DFT results

With MVS, we obtain for orthorhombic In₅Ti₃ (No. 47) a D(E) averaged from about 0.2 eV below to about 0.2 eV above E_F of 0.552 states/eV per atom. With DFT (PBEsol), we obtain for monoclinic V₂HfTe₄ (No. 12) (remark: not the ground state) a D(E) averaged from about 0.2 eV below to about 0.2 eV above E_F of 0.739 states/eV per atom, a near-E_F spin polarization of 55.59 % and a largest atomic spin magnetic moment of 1.921 μB.